First-principles data

At the HSE06 at r2SCAN's lattice level, the Sn-N pair (Sn_Si–N_i) in Si-I (charge 0, Cs symmetry, local vibrational mode: the highest of 3) shows an ω_harm (64-site cell, 1 k-point) of 937 cm⁻¹.
According to r2SCAN+rVV10, a gain peak (mostly the scissor of CH2 bonded to C and Si) in the infrared difference spectrum (after less before, reacting groups only, field normal to the surface, 20 cm-1 line width) of the step O-H* + Si(nPr)Cl3 → O-Si(nPr)Cl2* + HCl on (101)-oriented alpha-cristobalite SiO2 with 4.9 Q3 Si-OH surface sites per nm² (computational cell 1.6 nm² in area) (remark: such values missed their lab check in r2SCAN+rVV10; the product may have lower forms) has a harmonic frequency ω of 1423 cm⁻¹.